Calculated properties

With r²SCAN, we obtain for an In atom (neighbours O at 2.08, 2.11, 2.14, 2.17 and 2.20 Å; nearest metal Zn at 3.06 Å; 4.86 Å from the defect) at an O vacancy holding one H (charge 0; as H on metal; the missing O was bonded to 2 In and 2 Zn; nearest metals In at 2.0 Å, Zn at 2.0 Å, In at 2.2 Å, Zn at 2.7 Å and Ga at 3.6 Å) in a-InGaZnO (In:Ga:Zn = 5:1:6) (remark: a learned potential made the glass; this form is never the stable one in HSE06) a net s spin on the atom (in its PAW sphere) of 0.001 electrons, a net p spin on the atom (in its PAW sphere) of 0.001 electrons and a net d spin on the atom (in its PAW sphere) of 0.000 electrons.
With HSE06 on r2SCAN geometries, we obtain for an O atom (neighbours Ga at 1.89 Å (which has 4 O), Ga at 1.93 Å (4 O), Ga at 2.00 Å (5 O); 2.53 Å from the defect) at an O vacancy (charge +1; the missing O was bonded to 3 Ga; nearest metals Ga at 1.8 Å, Ga at 1.8 Å, Ga at 2.8 Å, Ga at 3.1 Å and Ga at 3.6 Å) in glassy Ga$_{2}$O$_{3}$ (remark: a learned potential made the glass; this form is never the stable one in HSE06) a net s spin on the atom (in its PAW sphere) of 0.012 electrons and a net p spin on the atom (in its PAW sphere) of 0.078 electrons.
Calculations on an O atom (neighbours Zn at 1.85 Å (which has 3 O), Zn at 1.89 Å (4 O), Zn at 1.89 Å (4 O); 3.14 Å from the defect) at interstitial H (charge 0; as H on metal; nearest metals Zn at 1.7 Å, Zn at 1.8 Å, Zn at 3.1 Å, Zn at 3.3 Å and Ga at 3.3 Å) in amorphous GaZnO_x (Ga/Zn = 1/5) with HSE06 on r2SCAN geometries (remark: a learned potential made the glass; the structure isn't a minimum in HSE06; this form is never the stable one in HSE06) yield a net s spin on the atom (in its PAW sphere) of 0.002 electrons and a net p spin on the atom (in its PAW sphere) of 0.071 electrons.
Calculations on a Zn atom (neighbours O at 1.88, 1.95, 2.00 and 2.02 Å; nearest metal Ga at 2.56 Å; 3.62 Å from the defect) at an O vacancy holding one H (charge 0; as H on metal; the missing O was bonded to 1 Ga and 2 Zn; nearest metals Zn at 1.4 Å, Zn at 2.0 Å, Ga at 2.6 Å, Ga at 3.2 Å and Zn at 3.5 Å) in amorphous GaZnO_x (Ga/Zn = 1/2) with r²SCAN (remark: a learned potential made the glass; this form is never the stable one in HSE06) yield a net s spin on the atom (in its PAW sphere) of -0.002 electrons, a net p spin on the atom (in its PAW sphere) of -0.002 electrons and a net d spin on the atom (in its PAW sphere) of 0.001 electrons.